Simulation summary

SiO$_{2}$(101) (α-cristobalite, 4.9 F/nm²), etch step (*O)SiF3 + CF4(g) → *OCF3 + SiF4(g) (CF4 breaking the last Si-O back bond; once the site has reacted with 2 HF), supercell cross-section 1.63 nm² by HSE06-D3(BJ)//r2SCAN+rVV10 with a CCSD(T) cluster correction (remark: r2SCAN+rVV10 missed its lab check on barriers) -> ΔE‡ relative to the adsorbed reactants 3.87 eV, barrier height relative to the separated reactants 3.77 eV, reverse barrier height measured from the adsorbed product state 3.96 eV, largest forward energy span between any two states of the reaction profile, including desorption 3.87 eV
Si(100)-2×1 with the dangling bond of every dimer atom saturated by one H, etch step (*Si)2SiH2 → the surface without it + SiH2(g) (SiH2 leaving; once the site has reacted with 1 H2), supercell cross-section 1.18 nm² by rev-vdW-DF2//r2SCAN+rVV10 (remark: r2SCAN+rVV10 missed its lab check on barriers; no saddle was found) -> energy barrier 4.41 eV
clean Ru(0001) surface, reaction C6H6N* + NH3 → aniline + NH2* at a full inhibitor layer of aniline (bound by aniline → C6H6N* + ½ H2; 1.9 per nm²), simulation cell cross-section 1.57 nm² by optB88-vdW//r2SCAN+rVV10 (remark: r2SCAN+rVV10 missed its lab check on layers' densities and losses) -> transition-state energy relative to the adsorbed state 0.32 eV, TS energy relative to separated reactants -0.53 eV, energy change of reaction from isolated reactants to adsorbed products -0.59 eV, net reaction energy with reactants and products at infinite separation 1.59 eV, product desorption energy 2.18 eV
clean W(110) surface, reaction [C5H4N]* + HfCl4 → Cl* + [C5H4N]HfCl3* at a full inhibitor layer of pyridine (bound by pyridine → C5H4N* + ½ H2; 4.7 per nm²), simulation cell cross-section 1.48 nm² by optB88-vdW//r2SCAN+rVV10 (remark: not checked against measurements; a higher saddle may lie on the way) -> transition-state energy relative to the adsorbed state 1.53 eV
Ge(100)-(2×1), with one H on each dimer atom, reaction Ge-H* + SiMe3(NMe2) → Ge-SiMe3* + HNMe2 (SiMe3(NMe2) = (dimethylamino)trimethylsilane), 1.28 nm² cell by ωB97M-V//r2SCAN+rVV10 (remark: r2SCAN+rVV10 missed its lab check on barriers) -> transition-state energy relative to the adsorbed state 0.94 eV, TS energy relative to separated reactants 0.42 eV
clean Mo(110) surface, reaction BuCCH → C6H9* + H* (by C-H scission; BuCCH = 1-hexyne), simulation cell cross-section 1.12 nm² by RPBE//r2SCAN+rVV10 (remark: r2SCAN+rVV10 missed its lab check on barriers) -> transition-state energy relative to the adsorbed state 1.06 eV, TS energy relative to separated reactants -1.78 eV
otherwise H-covered Ge(001)-2×1, reaction BH3(g) → BH2* + H* (dissociative adsorption; BH2 goes to the Sn atom and H to the Ge atom) at the two atoms of one dimer (bare Ge and bare Sn), 2.56 nm² cell by RPBE//r2SCAN+rVV10 (remark: r2SCAN+rVV10 missed its lab check on barriers) -> forward reaction barrier from the adsorbed state 0.32 eV, transition state energy with respect to the isolated reactants -0.45 eV, reverse activation barrier E$_{a}$(rev) 0.36 eV
Co(0001) bearing 1.2 terrace Br per nm², etch step *CoBr + *Br → CoBr2(g) (the Co is an adatom, and takes Br from the terrace), 0.84 nm^2 surface supercell by RPBE//r2SCAN+rVV10 (remark: not checked against measurements; a higher saddle may lie on the way; the saddle may be that of another motion) -> activation barrier 0.15 eV, E$_{a}$,rev (from the adsorbed products) 0.01 eV
β-Si3N4(0001) with 6.0 NH2 and 6.0 NH per nm², etch step (*N)2(*NH)Si(CH3) + H2O(g) → (*N)2Si(CH3)(OH)···*NH2 (H2O adding across the Si-N back bond (to *NH)), 1.50 nm² cell by HSE06-D3(BJ)//r2SCAN+rVV10 with a CCSD(T) cluster correction (remark: r2SCAN+rVV10 missed its lab check on barriers) -> ΔE‡ relative to the adsorbed reactants 2.31 eV, barrier height relative to the separated reactants 1.83 eV, backward barrier 0.65 eV
Si$_{0.5}$Ge$_{0.5}$(100)-(2×1), with one Cl on each dimer atom, etch step Cl2(g) → Cl (held as an anion, near the surface but with no covalent bond to it) + Cl (on the site's own Si and its neighbour Ge), with the surface's Si-Ge (the named bond) parted (the first reaction of Cl2 near the Si-Ge dimer bond of (*Ge)(*GeCl)(*Si)SiCl), 1.22 nm^2 surface supercell by HSE06-D3(BJ)//r2SCAN+rVV10 (remark: r2SCAN+rVV10 missed its lab check on barriers; another bond may react more easily; one random arrangement of the alloy) -> intrinsic barrier from the adsorbed state 0.70 eV, TS energy relative to separated reactants 0.48 eV, barrier height for the reverse reaction 0.53 eV, overall activation energy, taken as the largest climb from any state to a later one 0.70 eV
bare tetragonal W2N(001), of the β-Mo2N type, reaction H2 → H* + H* (on the surface's metal atoms), 1.46 nm² cell by RPBE//r2SCAN+rVV10 (remark: r2SCAN+rVV10 missed its lab check on barriers; its electronic state is in doubt; the adsorbed molecule has a nearly broken bond; the slab has a lower form) -> transition-state energy relative to the adsorbed state 0.05 eV
amorphous HfO2 with 6.7 OH per nm², reaction O-H* + MoF6 → O-MoF5* + HF (with that O pulled off the surface), 1.19 nm² cell by HSE06-D3(BJ)//r2SCAN+rVV10 (remark: r2SCAN+rVV10 missed its lab check on barriers; a higher saddle may lie on the way; a lower path may exist; includes a rearrangement of the surface; one patch of a glass that a learned potential made; other bonds change too) -> transition-state energy relative to the adsorbed state 0.90 eV